Computed values

With DFT (PBEsol), we obtain for the (012) twin boundary in monoclinic HfO2 (remark: from thin grains and few k-points, so it can be tenths of an eV off; a lower structure may exist; may depend on the cell's size; the boundary is a wide layer) a highest occupied level relative to the bulk valence band maximum of -0.12 eV and a lowest empty level relative to the bulk conduction band minimum of 0.00 eV. Calculations on the aqueous reaction H3PO4 + Si(OH)3(OGa(OH)2(H2O)) → Si(OH)3(OP(O)(OH)2) + Ga(OH)3(H2O) (undissociated molecules at 1 mol/L in pure water, no explicit solvent) with LC-ωPBE-D3(BJ)/SMD//B3LYP-D4 (remark: checked against only a few measurements) yield a Gibbs energy of reaction at 25 °C of 17.7 kJ/mol. With r2SCAN meta-GGA, we obtain for Zr-doped ZnO (P63mc, 1.39% of Zn sites substituted, 5.9×10²⁰ cm⁻³) (non-SOC calculation, ordered array of neutral impurities, host at its undoped r2SCAN lattice constants) (remark: not checked against measurements) a Fermi level above the conduction band edge (undoped host with as many electrons in jellium) of 1.222 eV. Calculations on bis(cyclopentadienyl)dihydridomolybdenum adsorbed on Cu<sub>2</sub>O(100) model of the Cu native oxide, with 5.6 bridging OH sites per nm² (supercell area 1.43 nm², p<sub>gas</sub> = 10 Pa) with transition-state theory on HSE06-D3(BJ)//r2SCAN+rVV10 (remark: not checked against measurements) yield a log10 of the equilibrium fractional coverage by the intact molecule, ignoring reactions (250 °C) of -2.6. Calculations on gaseous NiCl(NH2) (name: amidochloronickel) with ωB97M-V//ωB97X-D3(BJ) (remark: not checked against measurements; spin-contaminated) yield a vertical ionization energy of 9.74 eV. Calculations on the reaction Si-N + H2 → Si-H + H-N of one molecule with one Si-N bond in amorphous SiBCN with 8% H (modelled as Si28B24N54C8H10) (at one 1.86 Å bond picked for a low transition state, with the attacked Si bonded to 3 N and 1 C, and the leaving N to 3 Si at angles of 107° and 119° to the bond) with PBE0-D3(BJ) on r2SCAN+rVV10 geometries (remark: the glass is a bond-switching model; this glass's gap and easiest reactions may be those of defects) yield a calculated gap of the cell at Γ (before the molecule comes) of 4.30 eV, a calculated gap of the cell at Γ (with the molecule beside it, before it reacts) of 4.30 eV, a calculated gap of the cell at Γ (at the transition state) of 4.32 eV and a calculated gap of the cell at Γ (in the product) of 4.34 eV. With HSE06 ΔSCF on r2SCAN geometries, we obtain for As<sub>O</sub> in sapphire (Al<sub>2</sub>O<sub>3</sub>) (charge -1, atom: Al with 5 O at 1.79 to 2.21 Å and 1 As at 2.13 Å, 2.1 Å from the defect) (remark: such values missed their lab check, which had only other elements) a core-level Al 2p binding-energy shift (relative to the perfect crystal) of -1.49 eV. With LAK on r2SCAN geometries, we obtain for an O atom (bonded to 4 In; 3.97 Å from the defect) at an O vacancy holding one H (charge -1; as H on metal; the missing O was bonded to 1 In, 1 Ga and 2 Zn; nearest metals In at 1.4 Å, In at 2.1 Å, In at 2.1 Å, Zn at 3.0 Å and Ga at 3.4 Å) in amorphous In-Ga-Zn oxide (In:Ga:Zn = 4:2:3) (remark: such values missed their lab check; a learned potential made the glass; metals trap two of the electrons, and in HSE06 such forms are almost never as stable as charge +1) a quadrupole coupling C_Q of ¹⁷O of 2.27 MHz.